First-principles data

* triclinic Mg₂AgAuIn₂Te₆ [P1, #1]: HSE06 energy of mixing ΔE_mix (reference states: MgAgInTe₃ and MgAuInTe₃, both in space group Cm) 0.848 meV per atom